DFT results

Formula	Case	Functional	Result
first intermediate in the aqueous cleavage of the Si-O bond of Si-OH at a corner of the cube Si8O12, whose other corners bear H (a cluster model of SiO2) by HF2⁻	3 further explicit waters, etchant at 1 mol/L, associative path; at this point: adduct	B3LYP-D4/C-PCM	Si–O_LG distance (LG: leaving group) 1.681 Å; new Si–F bond length 1.748 Å; new bond–leaving group bond angle 87 °
third intermediate in the aqueous cleavage of the Si-O bond of Si(OH)2F-OH by water	3 further explicit waters, in pure water, associative path; at this point: adduct	B3LYP-D4/C-PCM	Si–O_LG distance (LG: leaving group) 1.867 Å
the third intermediate in the aqueous cleavage of the Si-O bond of SiF3-OSiH3 (a cluster model of SiO2) by H2O2 (keeping its O-O bond)	3 further explicit waters, etchant at 1 mol/L, associative path; at this point: adduct	B3LYP-D4/C-PCM	Si–O_LG distance (LG: leaving group) 1.869 Å
second transition-state structure for breaking the Si-O bond between Si(GeH3)3 and OH in a SiGe cluster model through acid hydrolysis by H3O⁺ in aqueous solution	3 further explicit waters, etchant at 1 mol/L, associative path; at this point: Si-O breaks and H transfer	B3LYP-D4/C-PCM	Si–O_LG distance (LG: leaving group) 2.468 Å; imaginary frequency magnitude 54 cm-1
first transition state in the aqueous cleavage of the Si-O bond of Si(NH2)2(OH)-OSiH3 (a cluster model of silicon oxynitride) by HF2⁻ with NH4⁺	3 further explicit waters, etchant at 1 mol/L, its parts already together, associative path; at this point: Si-F forms	B3LYP-D4/C-PCM	Si–O_LG distance (LG: leaving group) 1.638 Å; imaginary frequency magnitude 119 cm-1; length of the forming Si–F bond 2.449 Å; angle of the bond being formed to the leaving-group bond 178 °
first transition state in the aqueous cleavage of the Si-O bond of Si(OH)3-OC2H5 (a cluster model of deposited SiO2) by H3PO4	3 further explicit waters, etchant at 1 mol/L, associative path; at this point: Si-O forms and H transfer	B3LYP-D4/C-PCM	Si–O_LG distance (LG: leaving group) 1.736 Å; imaginary frequency magnitude 649 cm-1; length of the forming Si–O bond 1.883 Å; angle of the bond being formed to the leaving-group bond 86 °
the third intermediate in the aqueous cleavage of the Si-O bond of SiF3-OSiH3 (a cluster model of SiO2) by F⁻	6 further explicit waters, etchant at 1 mol/L, associative path; at this point: adduct	B3LYP-D4/C-PCM	Si–O_LG distance (LG: leaving group) 1.751 Å
the reactant complex of the gas-phase reaction Si(OCH3)3(CH2CH2CH3) + cyclo[NHSiH2NHSiH2] → Si(OCH3)2(CH2CH2CH3)(NHSiH2NHSiH2OCH3)	singlet; second reactant: a molecular model of a silazane ring of two Si; surface modeled: silicon nitride	ωB97X-D3(BJ)	Si–O separation for the bond created by the reaction 2.79 Å; Mayer bond index of the Si-O bond that the reaction creates 0.05